Simulation summary

hydroxylated monoclinic HfO2(-111), with 2.3 terminal OH and 2.3 bridging OH per nm², O atom (in C8H10O2Ru; bonded to C, and to Hf of the surface) of the adsorbed product of the step Ru(dmbd)(CO)3 → Ru(dmbd)(CO)2* + CO (dmbd = 2,3-dimethylbutadiene), coverage 0.76 per nm²; r2SCAN on r2SCAN+rVV10 geometries (remark: the product may have lower forms); ground-state partial charge on O from Bader analysis: -1.24 e; Bader charge on core-ionised O, counting the hole's positive charge: -0.75 e; adsorbate Bader electron gain in the core-hole state (overstates charge transfer): 0.15